triclinic BaF₂O₇Si₂Y₂ (space group P1̄, #2), at T = 600 K
functional: r²SCAN
cubic forces at classical thermal displacements percent of harmonic: 20
four phonon percent of heat carrying phonons scattering: 12
tunnelling percent of conductivity: 32

CuZnP2O7 (space group P-1), at 300 K
functional: r²SCAN
cubic forces at classical thermal displacements percent of harmonic: 13
four phonon percent of heat carrying phonons scattering: 10
tunnelling percent of conductivity: 9